First-principles data

r2SCAN+U run on Fe2VO5 (P4122) finished: largest altermagnetic splitting = 0.46 eV, mean altermagnetic splitting = 0.171 eV, lead of the best altermagnetic order over the best other = 17.3 meV per magnetic atom